Simulation summary

Cd2SSe (P4/mmm) by DFT-PBEsol -> V/N 20.9 Å³ per atom
ordered GaTe₀.₂₅Se₀.₇₅ (P3m1) by rVV10 -> V/N 27.2 Å³ per atom